Computed values

| formula | symmetry | theory | result |
|---|---|---|---|
| TiNbO2 | R-3m, rhombohedral | r2SCAN+U | volume 11.9 Å³ per atom |
| MgNi4P3 | P4/mmm, tetragonal | linear response in r2SCAN | λ 0.39 |
| In2GaAl2O6N | P63mc | r²SCAN | net magnetic moment μ 0.00 μ_B/atom |
| Cu2PtSc3O6 | P-3m1 | r²SCAN | volumetric mass density 5.99 g/cm^3; energy above the convex hull of competing phases 110 meV atom⁻¹; E_coh 6.06 eV/atom; Fermi-level density of states 0.04 per eV per atom |